Simulation summary

WOCl₄ on hydroxylated monoclinic ZrO₂(1̄11) with 4.5 bridging OH per nm², molecular adsorption, coverage 0.75 nm⁻²
functional: ωB97M-V//r2SCAN+rVV10
remark: not checked against measurements; a bond of the surface opens
electronic adsorption energy ΔE_ads, exothermic negative: -2.83 eV

AlMe2(OiPr) adsorbed on Ru(0001), with a quarter layer of O in hcp hollows (2×2), molecular adsorption, coverage 0.99 nm⁻²
functional: r2SCAN+rVV10
remark: not checked against measurements; counts from the monomer, though the vapour can be largely dimers
electronic adsorption energy ΔE_ads, exothermic negative: -2.53 eV

trisilylamine adsorbed on AlN(0001), with NH2 on three in four of the top Al atoms and NH3 on the rest, molecular adsorption, coverage 1.00 nm⁻²
functional: ωB97M-V//r2SCAN+rVV10
remark: not checked against measurements; the slab has an unscreened polarization field
electronic adsorption energy ΔE_ads, exothermic negative: -0.59 eV

SiHMe(OEt)2 adsorbed on hydroxylated α-Al2O3(0001), with 15.3 bridging OH per nm², molecular adsorption, coverage 0.73 nm⁻²
functional: rev-vdW-DF2//r2SCAN+rVV10
remark: not checked against measurements
electronic adsorption energy ΔE_ads, exothermic negative: -0.95 eV

W(NtBu)2(NMe2)2 adsorbed on amorphous HfO2 with 6.7 OH per nm², coverage 0.42 per nm², intact
functional: rev-vdW-DF2//r2SCAN+rVV10
remark: not checked against measurements; one small patch, and a learned potential made the glass; at best metastable, as a reacted form is lower in r2SCAN+rVV10
electronic adsorption energy ΔE_ads, exothermic negative: -1.16 eV

CO at the β-Si₃N₄(0001) surface with F and NH densities of 6.0 and 6.0 per nm², molecular adsorption, coverage 0.67 nm⁻²
functional: r2SCAN+rVV10
remark: not checked against measurements
electronic adsorption energy ΔE_ads, exothermic negative: -0.18 eV

CO₂ adsorbed on the Hf/N-terminated HfN(100) surface
functional: rev-vdW-DF2
remark: this method missed its lab check; the program warned about an electronic state
adsorbate binding energy (negative = attractive): -1.69 eV
formation energy taking H₂O(g), CH₄(g) and H₂(g) as reference states: 0.29 eV

Al(CH₃)I₂ on Mo(110)
functional: rev-vdW-DF2
remark: this method missed its lab check; a bond is so stretched that an adsorbate may be little more than its pieces; a pose with a barely broken bond is lower; some starts fell apart, so it may be short-lived
adsorbate binding energy (negative = attractive): -4.16 eV
reaction energy to form it from solid aluminum and gaseous CH₄, HI and H₂: -5.46 eV

Mo(CO)6 adsorbed on bare Ge(100), with buckled dimers (p(2×2)), coverage 0.78 per nm², intact
functional: RPBE-D3//r2SCAN+rVV10
remark: the same calculation in r2SCAN+rVV10 missed its lab check; at best metastable, as a reacted form is lower in r2SCAN+rVV10
electronic adsorption energy ΔE_ads, exothermic negative: -0.45 eV

SiMe3(NMe2) adsorbed on fluorinated wurtzite ZnO(10-10), with 11.9 F per nm², molecular adsorption, coverage 0.75 nm⁻²
functional: ωB97M-V//r2SCAN+rVV10
remark: not checked against measurements; the surface is metastable, as it has a lower form; a bond of the surface opens
electronic adsorption energy ΔE_ads, exothermic negative: -1.61 eV

aniline adsorbed on GaN(0001), with OH on three in four of the top Ga atoms and H2O on the rest, molecular adsorption, coverage 0.95 nm⁻²
functional: ωB97M-V//r2SCAN+rVV10
remark: not checked against measurements; the slab has an unscreened polarization field; the surface is metastable, as it has a lower form; at best metastable, as a reacted form is lower in r2SCAN+rVV10
electronic adsorption energy ΔE_ads, exothermic negative: -0.72 eV

adsorbed SiH₃(NiPr₂) on the distorted bare c-TaN(100) surface, molecular adsorption, coverage 0.65 nm⁻²
functional: rev-vdW-DF2
remark: the same calculation in r2SCAN+rVV10 missed its lab check; the thin slab distorts; the surface is metastable, as it has a lower form; at best metastable, as a reacted form is lower in r2SCAN+rVV10
electronic adsorption energy ΔE_ads, exothermic negative: -1.68 eV